HSE predicts that a neutral native Sn interstitial (Sn_i) in Sn2CoMg6 (space group P-62m, No. 189) (pure-element reservoirs, 27-atom supercell) (remark: doubtful: it includes the strain energy of another functional's geometry) has a formation energy of 0.22 eV. r²SCAN gives a neutral vacant As site (Vac_As) (site 1 of 3) in CuPt3Ca2As4 (space group P-4m2, No. 115) (pure-element reservoirs, 30-atom supercell) (remark: doubtful) a formation energy of 0.63 eV. r²SCAN predicts that a neutral La vacancy in LaPt3Al2 (space group Cmcm) (24-atom cell, from the pure elements) has a formation energy of 4.84 eV. GGA-PBEsol gives a neutral vacant Zn site (Vac_Zn) (site 3 of 3) in Zn3Cd4Te7 (space group Imm2, No. 44) (pure-element reservoirs, 28-atom supercell) a formation energy of 2.32 eV. MACE-MPA-0 (machine-learned potential) predicts that a neutral Ta vacancy in KTaN2 (space group I-42d) (32-atom cell, from the pure elements) has a formation energy of 13.09 eV. r2SCAN+rVV10 gives a neutral Ga-on-Sn antisite in Mg5GaSn (space group P4/mmm) (28-atom cell, from the pure elements) a formation energy of 0.25 eV. HSE gives a neutral native Ag interstitial (Ag_i) in Zn6Ag6Sr (space group C2/m, No. 12) (pure-element reservoirs, 26-atom supercell) (remark: doubtful: it includes the strain energy of another functional's geometry) a formation energy of 2.19 eV. LDA gives a neutral Ge-on-Si antisite (4-fold site) in La2Ni4GeSi3 (space group P-4m2) (30-atom cell, from the pure elements) (remark: doubtful: it includes the strain energy of another functional's geometry) a formation energy of 0.15 eV. SevenNet-0 (machine-learned potential) gives a neutral vacant Ge site (Vac_Ge) in SnGeSe3 (space group P2_1/c, No. 14) (pure-element reservoirs, 40-atom supercell) (remark: doubtful: it includes the strain energy of another functional's geometry) a formation energy of 1.69 eV. GGA-PBEsol predicts that a neutral Ti antisite on the Mo site (Ti_Mo) in Cu2MoTi5 (space group I4/mmm, No. 139) (pure-element reservoirs, 32-atom supercell) has a formation energy of 0.59 eV. GGA-PBEsol gives a neutral Al-on-U antisite in UAu2Al2 (space group Cmme) (30-atom cell, from the pure elements) (remark: not the ground state) a formation energy of 1.03 eV. r2SCAN+SOC gives a neutral native La interstitial (La_i) in ZnLaSi (space group I-4m2, No. 119) (pure-element reservoirs, 30-atom supercell) (remark: doubtful: it includes the strain energy of another functional's geometry) a formation energy of 3.10 eV.